{"compound": "Ti4Pt4Sn3Si", "space_group": "Pmm2", "system": "on the lattice of Ti4Pt4Ge3Si", "method": "hybrid DFT (HSE06)", "theoretical band gap Eg [eV]": 1.53}